Calculated properties

Q: What does r2SCAN meta-GGA give for CeMgZn$_{2}$ in Fm$\bar{3}$m?
A: The d$_{NN}$(Ce–Zn) is 3.01 Å and the d$_{NN}$(Mg–Zn) is 3.01 Å.

Task: estimate the r2SCAN+U result for CoMnSeO$_{6}$ in C2/c.
Answer: d$_{NN}$(Se–O) 1.76 Å, d$_{NN}$(Co–O) 1.86 Å and d$_{NN}$(Mn–O) 1.97 Å

Q: What does r2SCAN+rVV10 give for C$_{11}$H$_{13}$N$_{3}$O$_{3}$ in P2$_{1}$?
A: The d$_{NN}$(H–O) is 0.98 Å, the d$_{NN}$(C–H) is 1.08 Å, the d$_{NN}$(C–N) is 1.30 Å and the shortest C–C bond length is 1.38 Å.

Task: estimate the r2SCAN meta-GGA result for Sr$_{4}$LaMg$_{5}$ in P4/mmm.
Answer: d$_{NN}$(La–Mg) 3.47 Å and d$_{NN}$(Sr–Mg) 3.61 Å

Task: estimate the r2SCAN meta-GGA result for PdPt$_{2}$Ag$_{6}$ in C2/m.
Answer: shortest Pt–Pt bond length 2.74 Å, shortest Ag–Ag bond length 2.76 Å, d$_{NN}$(Pt–Ag) 2.76 Å and d$_{NN}$(Pd–Ag) 2.79 Å

Q: What does r2SCAN meta-GGA give for Ti$_{2}$VPt in P4/mmm?
A: The d$_{NN}$(Ti–V) is 2.69 Å and the d$_{NN}$(Ti–Pt) is 2.73 Å.

Q: What does r2SCAN meta-GGA give for Ni2Bi3Te in C2/m?
A: The d$_{NN}$(Ni–Te) is 2.57 Å and the d$_{NN}$(Ni–Bi) is 2.65 Å.

Task: estimate the r2SCAN meta-GGA result for Rb$_{3}$(SO$_{4}$)F in I4/mcm.
Answer: d$_{NN}$(S–O) 1.49 Å and d$_{NN}$(Rb–F) 2.76 Å

Q: What does r2SCAN meta-GGA give for Pd3AuSn6 in R-3m?
A: The d$_{NN}$(Pd–Sn) is 2.72 Å and the d$_{NN}$(Pd–Au) is 2.76 Å.

Q: What does r2SCAN meta-GGA give for SrCaGa2Sn2 in P63/mmc?
A: The d$_{NN}$(Ga–Sn) is 2.76 Å, the d$_{NN}$(Ca–Ga) is 2.99 Å and the d$_{NN}$(Sr–Sn) is 3.42 Å.

Q: What does r2SCAN meta-GGA give for Mg$_{2}$AgAu$_{4}$Zn in P4/mmm?
A: The d$_{NN}$(Au–Zn) is 2.75 Å, the d$_{NN}$(Mg–Au) is 2.75 Å and the d$_{NN}$(Ag–Au) is 2.87 Å.

Task: estimate the r2SCAN+U result for MnVWO$_{6}$ in P$\bar{1}$.
Answer: d$_{NN}$(V–O) 1.76 Å, d$_{NN}$(W–O) 1.84 Å and d$_{NN}$(Mn–O) 2.16 Å

Task: estimate the r2SCAN meta-GGA result for Hf$_{3}$Ir$_{2}$Sn$_{3}$ in P$\bar{6}$2m.
Answer: d$_{NN}$(Hf–Ir) 2.83 Å and d$_{NN}$(Ir–Sn) 2.89 Å

Task: estimate the r2SCAN meta-GGA result for CaMg$_{2}$Pd$_{2}$As$_{2}$ in R$\bar{3}$m.
Answer: d$_{NN}$(Pd–As) 2.58 Å, d$_{NN}$(Mg–Pd) 2.68 Å and d$_{NN}$(Ca–As) 3.14 Å

Q: What does r2SCAN meta-GGA give for CaLaPt in Amm2?
A: The d$_{NN}$(La–Pt) is 2.95 Å and the d$_{NN}$(Ca–Pt) is 3.03 Å.

Task: estimate the r2SCAN meta-GGA result for Mg$_{3}$Mo$_{2}$Al$_{18}$ in Fd$\bar{3}$m.
Answer: d$_{NN}$(Mo–Al) 2.59 Å, shortest Al–Al bond length 2.70 Å, d$_{NN}$(Mg–Al) 3.10 Å and shortest Mg–Mg bond length 3.15 Å

Q: What does r2SCAN meta-GGA give for Ag$_{6}$AlSn in P4/mmm?
A: The shortest Ag–Ag bond length is 2.86 Å, the d$_{NN}$(Ag–Al) is 2.86 Å and the d$_{NN}$(Ag–Sn) is 2.92 Å.

Q: What does r2SCAN meta-GGA give for BaPt$_{2}$Ga$_{5}$ in Immm?
A: The d$_{NN}$(Pt–Ga) is 2.39 Å and the d$_{NN}$(Ba–Ga) is 3.48 Å.

Q: What does r2SCAN meta-GGA give for KYO2 in P63/mmc?
A: The d$_{NN}$(Y–O) is 2.30 Å and the d$_{NN}$(K–O) is 2.79 Å.

Q: What does r2SCAN+rVV10 give for Tl$_{2}$BaThI$_{8}$ in P2/m?
A: The d$_{NN}$(Th–I) is 3.03 Å, the d$_{NN}$(Tl–I) is 3.30 Å and the d$_{NN}$(Ba–I) is 3.35 Å.

Task: estimate the r2SCAN+U+rVV10 result for CrVI$_{4}$ in P$\bar{1}$.
Answer: d$_{NN}$(Cr–I) 2.76 Å and d$_{NN}$(V–I) 2.85 Å

Q: What does r2SCAN meta-GGA give for SrPt2AlGe in P4/nmm?
A: The d$_{NN}$(Pt–Ge) is 2.54 Å, the d$_{NN}$(Pt–Al) is 2.55 Å and the d$_{NN}$(Sr–Ge) is 3.28 Å.

Task: estimate the r2SCAN+rVV10 result for CsRb$_{2}$TaPo$_{4}$ in I$\bar{4}$2m.
Answer: d$_{NN}$(Ta–Po) 2.71 Å, d$_{NN}$(Rb–Po) 3.63 Å and d$_{NN}$(Cs–Po) 3.77 Å

Task: estimate the r2SCAN+rVV10 result for Fr$_{2}$OsBr$_{6}$ in Fm$\bar{3}$m.
Answer: d$_{NN}$(Os–Br) 2.50 Å and d$_{NN}$(Fr–Br) 3.79 Å